Simulation summary

Compound & Space group & Theory & Result \\
\hline
Sr$_{2}$BiRuO$_{6}$ & P2$_{1}$/c & DFT (r2SCAN) & hole effective mass at 11° from the a axis 0.32 mₑ; hole effective mass along b 0.96 mₑ; m$_{h}$* (11° from c*) 1.2 mₑ \\
GaVO3 & Cmcm & r2SCAN+U & m$_{h}$* (∥ a) 3.1 mₑ; hole effective mass along b 4.1 mₑ; m*$_{h}$,∥c 5.9 mₑ \\
BaSiP$_{2}$ & I-42d & r2SCAN+rVV10 & m* of holes parallel to the (001) plane 0.95 mₑ; m*$_{h}$,∥c 0.36 mₑ \\
Sr10Cu5W4MoO30 & I4/m & DFT (r2SCAN) & m* of holes parallel to the (001) plane 10 mₑ; m*$_{h}$,∥c 15 mₑ \\
K4H3Br & P-3m1 & r2SCAN+rVV10 & m* of holes parallel to the (001) plane 6.6 mₑ; m*$_{h}$,∥c 12 mₑ \\
TlH$_{2}$F$_{3}$ & C2/c & DFT (r2SCAN) & hole effective mass at 7° from the a axis 0.88 mₑ; hole effective mass along b 1.8 mₑ; m$_{h}$* (7° from c*) 26 mₑ \\
LaGaI4 & C2/m & r2SCAN+rVV10 & m$_{h}$* (12° from c*) 0.47 mₑ; hole effective mass along b 0.79 mₑ; hole effective mass at 12° from the a axis 1.3 mₑ \\
scandium(III) telluride & P-31c & r2SCAN+rVV10 & m* of holes parallel to the (001) plane 0.23 mₑ; m*$_{h}$,∥c 0.51 mₑ \\
VSb$_{4}$O$_{12}$ & P1 & r2SCAN+U & effective hole mass along a direction tilted 15° from the normal to the b–c plane 8.9 mₑ; m$_{h}$* (15° from b) 12 mₑ; m$_{h}$* (5° from c*) 23 mₑ \\
RuIrF$_{6}$ & R-3 & DFT (r2SCAN) & m* of holes parallel to the (001) plane 7.5 mₑ; m*$_{h}$,∥c 4.5 mₑ \\
Zr2Pt2InSb & I-42d & DFT (r2SCAN) & m* of holes parallel to the (001) plane 1.0 mₑ; m*$_{h}$,∥c 1.3 mₑ \\
Cu$_{2}$MnCl$_{6}$ & P2$_{1}$/c & r2SCAN+U & hole effective mass along b 5.2 mₑ; hole effective mass at 7° from the a axis 5.2 mₑ; m$_{h}$* (7° from c*) 7.7 mₑ \\